Task: estimate the r²SCAN+U result for orthorhombic LiNiTiO4 (Imma).
Answer: volume 10 A^3/atom